First-principles data

[PBEsol] α-cristobalite SiO2(101) with a single-silanol density of 4.9 nm⁻², band of the bend of OH bonded to Si (the highest in wavenumber of 3 such; one mode per cell) at the reacting site before the step Hf-O-H* + TiCl4 → Hf-O-TiCl3* + HCl (earlier: HfCl4 binds at O-H and loses Cl as HCl, then H2O replaces the grafted group's Cl with OH, releasing HCl (three times)), 1.6 nm² cell (remark: not checked against measurements): out-of-plane IR intensity per cell = 27 km/mol